wurtzite AlN (10-10) slab model (space group P63mc, 6 cation layers, no substrate), (2×1) cell, 3 H₂O(ads)/31 Å² on each side
functional: r2SCAN+rVV10
remark: not checked against measurements
total energy minus the energies of bulk wurtzite (B4, P63mc) and isolated H₂O at 0 K: -273.5 meV per cation